InBTeF4 (F-43m) by SevenNet-l3i5 (machine-learned potential) => V/N 18 A^3/atom
Cr2MoO9 (P4/mmm), at 10 GPa by PBEsol => a-axis lattice constant 3.618 Å, lattice parameter c 10.76 Å, crystal density 4.054 g/cm3, avg. NN distance rNN 1.786 Å, shortest Mo–neighbor distance in the first coordination shell 1.809 Å, distance from molybdenum to the furthest atom in its first coordination sphere 1.872 Å